Q: What does PET-OMat-S (machine-learned potential) give for Au5 Ni3 Sn8 in P$\bar{3}$m1?
A: The mean atomic volume is 21 Å³ per atom.

Q: What does WC give for N2 Nb1 Ti1 in Imma?
A: The ΔH$_{f}$ is -1.8 eV per atom.

Q: What does AM05 give for In2AsP in P3m1 (+2% biaxial strain in the (0001) plane)?
A: The mean atomic volume is 28 Å³ per atom.

Task: estimate the PET-OMat-S+D3(BJ) (machine-learned potential) result for Ge1 Mg1 N2 in P3m1.
Answer: lowest zone-center optical phonon frequency (negative if imaginary) 142.2 cm⁻¹